Q: What does r2SCAN+rVV10 give for the (1 0 2) face of Cd$_4$ZnBe$_3$S$_8$ (P$\bar{4}$, tetragonal)?
A: The surface energy is 0.66 J/m².

Q: What does r2SCAN give for NaY$_3$Sc$_4$Si$_3$Te (P4/nmm, tetragonal)?
A: The G-modulus is 40 GPa and the elastic modulus (E) is 99 GPa.

Task: estimate the r2SCAN result for the (0 1 1) face of K$_3$Gd(BO$_3$)$_2$ (Pnma, orthorhombic).
Answer: surface energy 0.58 J/m²

Task: estimate the r2SCAN result for C11b molybdenum digermanide.
Answer: density 8.88 g cm⁻³, energy above the convex hull of competing phases 47 meV atom⁻¹, cohesive energy 4.56 eV atom⁻¹ and Fermi-level density of states 0.12 per eV per atom
Measurements on it find a density of 8.91 g/cm³ (β, MoSi2 type, calculated from X-ray cell).

Task: estimate the r2SCAN result for Hf3N4 (R-3m).
Answer: K$_0$ 210 GPa
Experiment gives Hf3N4 (cubic Th3P4 type, I-43d) a bulk modulus of 250 GPa (approximate, preliminary, pressure derivative fixed at 4).

Q: What does r2SCAN give for Mn$_4$ScN$_5$ (P3m1, trigonal)?
A: The volume is 11.1 Å³ per atom.

Task: estimate the r2SCAN+rVV10 result for TlHf$_3$Te$_2$ (P4/mmm, tetragonal).
Answer: density 10.99 g cm⁻³, energy above the convex hull of competing phases 59 meV atom⁻¹, cohesive energy 5.10 eV atom⁻¹ and Fermi-level density of states 0.74 per eV per atom

Task: estimate the r2SCAN result for Sc3CrC3 (Cmcm).
Answer: G-modulus 84 GPa and elastic modulus (E) 212 GPa

Q: What does HSE06 give for Na$_8$Al$_6$HSi$_6$O$_{26}$F (P1, triclinic)?
A: The computed electronic band gap is 4.96 eV.

Q: What does r2SCAN give for the (0 1 $\bar{1}$) face of Bi$_8$In$_3$IrTa$_3$SbO$_{28}$ (P1, triclinic) (remark: may be polar)?
A: The surface energy is 0.89 J/m².

Q: What does r2SCAN+rVV10 give for YSi$_3$ (R$\bar{3}$m, rhombohedral)?
A: The density is 3.61 g cm⁻³, the cohesive energy is 5.06 eV atom⁻¹ and the Fermi-level density of states is 0.263 per eV per atom.

Task: estimate the r2SCAN+rVV10 result for the (001) surface of LaYCdSe4 (Imma).
Answer: surface energy 0.54 J/m²

Task: estimate the the study of a defect (r2SCAN, against HSE06's band edges, with one trapped carrier's self-interaction removed) result for the point defect Na$_\text{Be}$ in Be$_2$GaPN$_4$ (Pmn2$_1$, orthorhombic).
Answer: formation energy of the defect with the Fermi level at mid-gap, under growth conditions that favour it 2.47 eV

Q: What does HSE06 give for SrCoAs (P2$_1$3, cubic)?
A: The computed E$_g$^dir is 1.44 eV and the computed band gap with SOC is 1.21 eV.

Q: What does r2SCAN give for TaNbO$_4$ (P2$_1$, monoclinic)?
A: The density is 7.99 g cm⁻³, the energy above the convex hull of competing phases is 63 meV atom⁻¹ and the cohesive energy is 7.11 eV atom⁻¹.

Task: estimate the r2SCAN result for Nb$_2$Mn$_2$FeSi (Cmcm, orthorhombic).
Answer: enthalpy of formation -0.34 eV atom⁻¹

Q: What does r2SCAN give for DyPtIn (P$\bar{6}$2m, hexagonal)?
A: The density is 12.17 g cm⁻³, the energy above the convex hull of competing phases is -69 meV atom⁻¹ and the Fermi-level density of states is 0.80 per eV per atom.

Task: estimate the r2SCAN result for the (130) surface of Ti3CuO (Cmcm).
Answer: WF 3.83 eV

Q: What does r2SCAN give for LaPaO$_4$ (Fd$\bar{3}$m, cubic)?
A: The magnetic moment is 0.00 Bohr magnetons per atom.

Task: estimate the r2SCAN result for Nb2O3 (P4/mmm).
Answer: magnetic moment 0.00 Bohr magnetons per atom

Q: What does r2SCAN give for the (1 1 1) face of RhAlGe (F$\bar{4}$3m, cubic)?
A: The surface energy is 1.11 J/m².

Task: estimate the r2SCAN result for Ag$_7$Au$_{11}$In$_2$ (P4mm, tetragonal).
Answer: magnetic moment 0.00 Bohr magnetons per atom

Task: estimate the PBEsol result for KLaCo$_3$Ge$_3$ (P4/nmm, tetragonal).
Answer: G-modulus 17 GPa and elastic modulus (E) 43 GPa

Q: What does r2SCAN give for the (1 1 0) face of Co$_3$RuAl$_4$ (Im$\bar{3}$m, cubic) (spin-paired calculation)?
A: The surface energy is 2.56 J/m².

Task: estimate the r2SCAN result for LiCuSb (F$\bar{4}$3m, cubic).
Answer: volume 18.1 Å³ per atom

Q: What does r2SCAN+rVV10 give for HgZnSeS (R3m, rhombohedral)?
A: The magnetic moment is 0.00 Bohr magnetons per atom.

Q: What does r2SCAN+rVV10 give for Sr$_2$Ca$_2$GeTe$_2$ (Fdd2, orthorhombic)?
A: The magnetic moment is 0.00 Bohr magnetons per atom.

Q: What does r2SCAN+rVV10 give for the (1 0 0) face of Li$_3$TaSe$_4$ (P$\bar{4}$3m, cubic)?
A: The E$_{vac}$ − E$_{VBM}$ is 5.03 eV.

Task: estimate the RPBE result for the (0001) face of Ru$_5$Rh$_7$ (R$\bar{3}$m, rhombohedral).
Answer: N adsorption energy (RPBE) -0.30 eV, O adsorption energy (RPBE) 0.36 eV and difference in energy of adsorption (N minus O) at the GGA-RPBE level -0.66 eV

Task: estimate the r2SCAN result for Ni$_2$CuSi (Fm$\bar{3}$m, cubic).
Answer: enthalpy of formation -0.33 eV atom⁻¹

Task: estimate the PBEsol result for CsTi$_6$O$_6$N$_3$ (P$\bar{3}$1m, trigonal).
Answer: enthalpy of formation -2.54 eV atom⁻¹

Q: What does HSE06 give for NaCdAlP2 (P2/m)?
A: The computed electronic band gap is 1.96 eV.